DFT results

We ran DFT-r2SCAN on a Ga atom (bonded to 4 O; 3.95 Å from the defect) at an O vacancy (charge 0; the missing O was bonded to 2 In, 1 Ga and 1 Zn; nearest metals In at 1.8 Å, Zn at 1.9 Å, Ga at 2.2 Å, In at 2.7 Å and Zn at 3.2 Å) in amorphous form of InGaZnO₄ (remark: such values missed their lab check; a learned potential made the glass) and found that its quadrupole coupling C_Q of ⁷¹Ga is 25.7 MHz and its field-gradient asymmetry η is 0.85.